## Al$_2$SeS, atomically thin sheet
HSE06 hybrid DFT results
calculated band gap E$_g$: 2.82 eV

## Mn2STe [P-6m2], +2.4% shear strain between [11-20] and [0001]
DFT (PBE) results
net spin moment: 0.00 Bohr magnetons per atom